[DFT (PBEsol)] LiSr₂RhH₆ (Fm3̄m): formation enthalpy = -0.57 eV per atom
[r2SCAN meta-GGA] cubic double perovskite Ba₂CaMoO₆: computed Kane parameter E_p for the transition across the lowest direct bandgap = 0.00 eV